First-principles data

With DFT (r2SCAN), we obtain for Mg3Zn3TeSe5 (P31m, #157) an a-axis lattice constant of 7.202 Å and a lattice parameter c of 6.798 Å.